Simulation summary

spin-polarised G0W0@r2SCAN gives hematite (iron(III) oxide) (start: r²SCAN) a margin from the conduction edge up to the lowest empty d level by G0W0 from r2SCAN of 0.00 eV. spin-polarised G0W0@r2SCAN gives Co3O4 [Fd-3m] (start: r²SCAN) a margin from the conduction edge up to the lowest empty d level by G0W0 from r2SCAN of 0.00 eV. spin-polarised G0W0@r2SCAN predicts that CoRh2O4 [Fd-3m] (start: r²SCAN) has a margin from the conduction edge up to the lowest empty d level by G0W0 from r2SCAN of 0.00 eV. spin-polarised G0W0@r2SCAN gives nickel(II) oxide [Fm-3m] (start: r²SCAN) a margin from the conduction edge up to the lowest empty d level by G0W0 from r2SCAN of 0.24 eV.